DFT results

r2SCAN+rVV10 gives bis(ethylcyclopentadienyl)ruthenium adsorbed on a full inhibitor layer of aniline (bound by aniline → C6H6N* + ½ H2; 3.3 per nm²) on Ru(10-10) (clean surface) (lateral cell area: 0.92 nm²) (remark: crowded by its periodic images; r2SCAN+rVV10's magnetism here may be an artefact) a shortest distance from the molecule's H to an inhibitor's C of 2.43 Å, a height of the precursor's Ru above the undisturbed layer's top heavy atom of 1.6 Å and a net Bader charge of the adsorbed molecule of -0.02 e.
r2SCAN+rVV10 predicts that bis(ethylcyclopentadienyl)ruthenium adsorbed on a full inhibitor layer of p-toluidine (bound by toluidine → C7H8N* + ½ H2; 5.6 per nm²), less one molecule per cell, on clean TiN(100) surface (lateral cell area: 1.78 nm²) has a shortest distance from the molecule's H to an inhibitor's C of 2.58 Å, a height of the precursor's Ru above the undisturbed layer's top heavy atom of 2.9 Å and a net Bader charge of the adsorbed molecule of 0.01 e.